DFT results

## CHCHC on the mixed nitrogen/titanium-terminated TiN (100) surface
rev-vdW-DF2 results
shortest C–N bond length between adsorbate and surface: 1.40 Å
shortest C–Ti bond length between adsorbate and surface: 2.08 Å
longest C-C bond length in the adsorbate: 1.44 Å
internal C-H bond length of the adsorbate: 1.10 Å